Computed values

Within r²SCAN+DMFT at 600 K with a fixed double counting, Mn5Fe3 in Cmmm is found to have a relative change in resistivity for a tenfold reduction in the assumed scattering rate of 14 %, a DMFT-calculated S²/ρ in the PM phase at 600 K of 0.0 μW/(cm K²) and a κ_el (DMFT, PM phase, T = 600 K) of 20.7 W/(m·K).
Within r²SCAN+DMFT at 600 K with U = 5.8 eV and a fixed double counting, Ruddlesden–Popper V3Sr4O10 (u: 5.8, double counting: fixed, bands: r2scan, kelvin: 600) is found to have a relative change in resistivity for a tenfold reduction in the assumed scattering rate of 64 %.
Within r²SCAN+DMFT at 600 K with a fixed double counting, hexagonal Mn3Sn in P63/mmc is found to have a relative change in resistivity for a tenfold reduction in the assumed scattering rate of 0.00 %, a DMFT-calculated S²/ρ in the PM phase at 600 K of 0.1 μW/(cm K²) and a κ_el (DMFT, PM phase, T = 600 K) of 7.0 W/(m·K).
Within r²SCAN+DMFT at 600 K with a fixed double counting, CoTc8 in I4/mmm, No. 139 is found to have a relative change in resistivity for a tenfold reduction in the assumed scattering rate of 82 %.
Within r²SCAN+DMFT at 600 K with a fixed double counting, MnCaGe in P4/nmm, No. 129 is found to have a relative change in resistivity for a tenfold reduction in the assumed scattering rate of 7 %, a DMFT-calculated S²/ρ in the PM phase at 600 K of 0.0 μW/(cm K²) and a κ_el (DMFT, PM phase, T = 600 K) of 2.5 W/(m·K).
CaCu3Mn2Ru2O12 in C2/m was studied in PBEsol+DMFT at 600 K, where its relative change in resistivity for a tenfold reduction in the assumed scattering rate equals 18 %, its κ_el (DMFT, PM phase, T = 600 K) equals 3.2 W/(m·K) and its DMFT-calculated S²/ρ in the PM phase at 600 K equals 0.2 μW/(cm K²).
TaFeB3 in Cmcm was studied in r²SCAN+DMFT at 600 K with a fixed double counting, where its relative change in resistivity for a tenfold reduction in the assumed scattering rate equals 62 %.
Within r²SCAN+DMFT at 600 K with a fixed double counting, Ga6Fe6Y in Immm, No. 71 is found to have a relative change in resistivity for a tenfold reduction in the assumed scattering rate of 7 %, a DMFT-calculated S²/ρ in the PM phase at 600 K of 0.2 μW/(cm K²) and a κ_el (DMFT, PM phase, T = 600 K) of 9.8 W/(m·K).